r2SCAN with independent particles and HSE06's gap, where absorption reaches 1 per μm run on scheelite HfGeO4 (remark: by direct transitions alone, 0.23 eV above the indirect gap) finished: E(α = 1 μm⁻¹) = 6.44 eV
r2SCAN with independent particles and HSE06's gap, where absorption reaches 1 per μm run on orthorhombic RbF3 (space group #19) finished: E(α = 1 μm⁻¹) = 4.37 eV